amorphous In-Ga-Zn oxide (In:Ga:Zn = 2:1:3), Ga atom (bonded to 4 O; to 5 O without the defect; 3.08 Å from the defect) at interstitial H (charge +1; as a hydroxyl; nearest metals Zn at 2.4 Å, Ga at 2.4 Å, In at 2.4 Å, Zn at 2.6 Å and In at 2.7 Å)
functional: HSE06 on r²SCAN geometries
remark: such values missed their lab check; a learned potential made the glass; includes a lasting rearrangement of the glass
nuclear quadrupole coupling constant C_Q of ⁷¹Ga: 15.9 MHz

V_O with 2 N substituted for 2 adjacent O near the amorphous SiO2/amorphous InGaZnO4 interface (model 2), in the amorphous InGaZnO4, 6.6 Å away from interface 1
functional: TASK
remark: one site in one model; a metastable level in HSE06; the glass itself may hold the carrier; involves a charge at which two N have bonded as N2 or its anion; the defect moves or rebonds away from this site; includes a wider rearrangement of the stack; an unsure charge correction; the same calculation in HSE06 missed its lab check
E(+3/+2) − EV, with EV of amorphous InGaZnO4: 0.72 eV

clean (-111) face of m-HfO2, reaction InMe2* → InMe* + Me* (further dissociation; following InMe3 → InMe2* + Me*; the grafted In is bonded to two O of the surface), 1.31 nm² surface cell
functional: r²SCAN+rVV10
ΔE_ZPE for the activation barrier: -0.03 eV
zero-point correction to the reaction energy: -0.02 eV

3C-gallium(III) phosphide, magnesium-oxygen pair (Mg_Ga–O_P), charge -1, Cs symmetry, atom: the defect's O, with 2 Ga and 1 Mg as neighbours
functional: r2SCAN meta-GGA
highest local vibrational mode (LVM) frequency with only this atom allowed to move: 475 cm^-1
single-atom vibrational frequency along the axis of intermediate stiffness with all other atoms frozen: 451 cm^-1
Einstein wavenumber along the softest principal axis (all other atoms fixed): 220 cm^-1

bare Co(0001), O atom (in CO; bonded to C) of reacted COS (split into CO (on Co) and S (on Co)), coverage 1.19 per nm²
functional: PBEsol ΔSCF on r²SCAN+rVV10 geometries
remark: not checked against measurements; other products may be lower
O 1s binding energy shift relative to O bonded to C in gas-phase COS (work function of the adsorbate-free surface added): -4.53 eV

α-aluminum oxide (No. 167), carbon-magnesium pair (C_O–Mg_Al), charge 0, spin 1/2, about C1 symmetry, nucleus: O with 4 Al at 1.83 to 1.98 Å, 2.5 Å from the atom with the most spin
functional: HSE06 hybrid DFT
¹⁷O isotropic hyperfine coupling constant: -23.6 MHz
uniaxial hyperfine constant b of the oxygen-17 nucleus (A∥ = a + 2b): -9.74 MHz
e²qQ/h for ¹⁷O: 2.61 MHz
EFG asymmetry parameter η: 0.30
atomic spin population (Voronoi partitioning): 0.056 electrons
s-projected spin magnetization within the atom's PAW sphere: 0.003 electrons

alpha-quartz silicon dioxide, interstitial potassium, charge 0, spin 1/2, about C1 symmetry, nucleus: O with 2 Si at 1.59 to 1.72 Å and 1 K at 2.46 Å, 1.72 Å from the atom with the most spin
functional: PBEsol on HSE06 geometries
remark: this charge is never the stable one
¹⁷O isotropic hyperfine coupling constant: -29.6 MHz
uniaxial hyperfine constant b of the oxygen-17 nucleus (A∥ = a + 2b): -2.42 MHz
e²qQ/h for ¹⁷O: -5.60 MHz
atomic spin population (Voronoi partitioning): 0.022 electrons

Ta(CH3)(NH)Cl* → Ta(NH)Cl* + CH3* on the N-terminated ε-TaN(10-11) surface
functional: RPBE//rev-vdW-DF2
activation barrier relative to the adsorbed reactant: 0.71 eV

sublimation 1/3 Al3(C5Me5)3H6(s) → AlC10H17(g), molecular crystal, s.g. Pna2₁, 4 formula units per unit cell
functional: PBE0-D4//rev-vdW-DF2
remark: the same calculation in rev-vdW-DF2 missed its lab check on differences between like compounds
sublimation energy excluding zero-point and thermal contributions: 113.9 kJ mol⁻¹
estimated sublimation enthalpy ΔH_sub at 298 K (static ΔE_sub − 2RT): 108.9 kJ mol⁻¹

orthorhombic antipolar HfO2 (space group No. 61, Pbca) containing thulium on 6.25% of its cation sites and charge-balancing oxygen vacancies on 1.56% of its O sites, zero stress, one Hf30Tm2O63 special quasirandom structure (SQS)
functional: HSE06 on r²SCAN+rVV10 geometries
remark: not checked against measurements
energy above the polar orthorhombic phase (Pca2_1): -9.1 meV per formula unit

reaction Ni(tmeda)Cl2* → NiCl2* + tmeda* on Ni/Si-terminated NiSi(111) precovered with 2.6 H per nm², 1.54 nm² cell, tmeda: tetramethylethylenediamine
functional: harmonic transition-state theory on rev-vdW-DF2
remark: this method missed its lab check on clean surfaces' barriers; the path may rise further; any barrier to entering the layer is left out; only an estimate, as no saddle converged; may be too fast, as any rise to the separated fragments isn't counted
log10 of the reactive sticking probability at 300 °C, assuming no blocking by the layer: 0.0

hydroxylated (0001) surface of hexagonal La2O3 with 10.0 OH groups per square nanometer, band of the O-H stretch of weakly hydrogen-bonded OH bonded to Hf and two La (one mode per cell) at the reacting site after the step O-H* + HfCl4 → O-HfCl3* + HCl, 1.2 nm² supercell
functional: rev-vdW-DF2
remark: such values missed their lab check in r2SCAN+rVV10; one of several forms of this termination; the product may have lower forms
harmonic wavenumber: 3561 cm^-1